We ran rev-vdW-DF2 on ordered GaSb0.5As0.5 (space group Cm) (remark: doubtful: it includes the strain energy of another functional's geometry) and found that its energy of mixing from GaAs and GaSb in the P63mc structure is 29.00 meV/atom.